Calculated properties

| Formula | Space group | System | Functional | Remark | Result |
|---|---|---|---|---|---|
| AuBr | - | sheet | GGA-PBE | - | orientationally averaged effective hole mass (harmonic average) 0.546 m_0; average in-plane Young's modulus Y2D 7.56 N/m |
| La2ScAlO6 | I4/m | +2% uniaxial strain along [100] | GGA-PBEsol | - | orientationally averaged effective hole mass (harmonic average) 1.035 m_0; strain energy Es 3.289 meV/atom; uniaxial tensile stress (negative in compression) 4.614 GPa |
| ordered Mg0.25Cd0.375Zn0.375O | P3m1 | -1.2% uniaxial strain along [0001] | GGA-PBEsol | doubtful: the gap is so narrow that the bands may be inverted | orientationally averaged effective hole mass (harmonic average) 0.606 m_0 |
| GaAlO3 | Cm | - | GLLB-SC | doubtful | orientationally averaged effective hole mass (harmonic average) 5.143 m_0 |